Calculated properties

r²SCAN+U run on CuFeV2O7 in C2, #5 finished: net spin moment = 0.00 μ_B/atom